{"formula": "O_i point defect near the interface of a-HfO₂ on a-In₃GaZn₂O₈", "case": "in amorphous HfO₂, 0.8 Å from interface 2, coordinated by 3 Hf and 1 Zn in charge state 0 and by 3 Hf and 1 Zn in charge state -2", "xc": "r2SCAN", "remark": "one site in one model; the same calculation in HSE06 missed its lab check", "defect level (0/-2) above EV of a-In₃GaZn₂O₈ [eV]": 0.97}